According to r2SCAN+U, NaGdTiO₄ (space group Pbcm) has a mass density of 5.47 g/cc and an energy above the lowest-energy combination of other phases of 15 meV/atom.
According to DFT (r2SCAN), scheelite-type hafnium germanate has a mass density of 8.45 g/cc, an energy above the lowest-energy combination of other phases of -14 meV/atom and an atomization energy per atom of 6.42 eV atom⁻¹.
In experiments on Ag2ZnGeS4 (tetragonal), the density is 4.6799 g/cm³ (calculated from X-ray lattice parameters). At the DFT (r2SCAN) level, kesterite-type Ag₂ZnGeS₄ shows a mass density of 4.66 g/cc, an energy above the lowest-energy combination of other phases of -19 meV/atom and an atomization energy per atom of 3.33 eV atom⁻¹.
According to DFT (r2SCAN), NaPt₄S₈ (space group R3̄m) has a mass density of 5.96 g/cc, an energy above the lowest-energy combination of other phases of 39 meV/atom, an atomization energy per atom of 4.17 eV atom⁻¹ and a DOS at the Fermi level of 0.43 per eV per atom.